Computed values

compound; case; functional; remark; local s spin magnetization inside the PAW sphere [electrons]; spin-up minus spin-down p occupancy of the atom's PAW sphere [electrons]
amorphous ternary oxide containing gallium and zinc in a mole ratio of 2 to 1; "O atom (neighbours Ga at 1.82 Å (which has 4 O), Ga at 1.84 Å (3 O), Zn at 2.03 Å (4 O); 3.14 Å from the defect) at an O vacancy holding one H (charge 0; as H on metal; the missing O was bonded to 3 Ga; nearest metals Ga at 1.6 Å, Ga at 1.9 Å, Ga at 2.1 Å, Ga at 3.6 Å and Ga at 3.6 Å)"; r2SCAN; "a learned potential made the glass; this form is never the stable one in HSE06"; 0.003; 0.046